DFT results

HSE gives Na2TmSbSe4 [P2/m] (remark: 4f levels left out) a calculated smallest direct band-gap energy E_g,dir of 1.92 eV, a calculated band gap in the presence of spin-orbit coupling of 1.70 eV and a calculated SOC-corrected minimum direct gap of 1.85 eV.
HSE gives YZn3Sb3 [#194] a calculated smallest direct band-gap energy E_g,dir of 0.73 eV and a calculated band gap in the presence of spin-orbit coupling of 0.00 eV.
HSE predicts that Ba2CaV2O8 [#166] has a calculated smallest direct band-gap energy E_g,dir of 5.55 eV and a calculated band gap in the presence of spin-orbit coupling of 5.38 eV.
HSE gives Rb4Au6S5 [#190] a calculated smallest direct band-gap energy E_g,dir of 2.44 eV, a calculated band gap in the presence of spin-orbit coupling of 2.32 eV and a calculated SOC-corrected minimum direct gap of 2.32 eV.